Calculated properties

When HfZr2TiO8 [Pm] (-1.5% biaxial strain in the (010) plane) is calculated with MACE-MPA-0 (machine-learned potential), the E_strained − E_unstrained is 4.654 meV per atom and the direction-averaged in-plane stress σip (positive for tension) is -4.315 GPa.

We ran MACE-MPA-0 (machine-learned potential) on MnFePtNi [P4mm] (+1.5% biaxial strain in the (100) plane) and found that its E_strained − E_unstrained is 6.244 meV per atom and its direction-averaged in-plane stress σip (positive for tension) is 4.926 GPa.

When M'-type yttrium tantalate (-3.6% biaxial (001) strain at constant perpendicular cell length) is calculated with GGA-PBEsol (remark: doubtful), the E_strained − E_unstrained is 40.27 meV per atom.

We ran Tersoff (force field) on alpha-cristobalite silica (under biaxial strain of +2% in the (100) plane) and found that its E_strained − E_unstrained is 2.701 meV per atom and its direction-averaged in-plane stress σip (positive for tension) is 1.520 GPa.

We ran LDA on a 2D sheet of ordered W₀.₅Mo₀.₅Se₂ (+3% in-plane biaxial strain) (remark: doubtful) and found that its E_strained − E_unstrained is 24.12 meV per atom.

When Pt7Ni [P2/m] (-1% biaxial strain in the (001) plane) is calculated with MEAM (force field), the E_strained − E_unstrained is 3.351 meV per atom and the direction-averaged in-plane stress σip (positive for tension) is -3.761 GPa.

We ran GFN1-xTB (tight binding) on nevskite (bismuth monoselenide) (under biaxial strain of -0.8% in the (0001) plane) and found that its E_strained − E_unstrained is 0.796 meV per atom and its direction-averaged in-plane stress σip (positive for tension) is -0.594 GPa.

When zinc-blende manganese mononitride (under biaxial strain of -1% in the (110) plane) is calculated with r²SCAN, the E_strained − E_unstrained is 1.575 meV per atom and the direction-averaged in-plane stress σip (positive for tension) is -2.457 GPa.

We ran CHGNet 0.3.0 (machine-learned potential) on hexagonal Li3P [P63/mmc] (+2% biaxial strain in the (0001) plane) and found that its E_strained − E_unstrained is 3.240 meV per atom and its direction-averaged in-plane stress σip (positive for tension) is 1.765 GPa.

When lithium metatitanate [#71] (under +2.25% shear between [001] and [100]) is calculated with GGA-PBEsol, the E_strained − E_unstrained is 0.548 meV per atom and the shear stress component is 0.908 GPa.

When ordered Hf₀.₂₅Ti₀.₇₅O₂ [#12] (under biaxial strain of +3% in the (100) plane) is calculated with GFN1-xTB (tight binding), the E_strained − E_unstrained is 12.99 meV per atom and the direction-averaged in-plane stress σip (positive for tension) is 7.075 GPa.

When Cd₄SSeTe₂ [#156] (uniaxially strained by -1% along [0001]) is calculated with GGA-PBEsol, the E_strained − E_unstrained is 0.597 meV per atom and the uniaxial stress σ (positive in tension) is -0.546 GPa.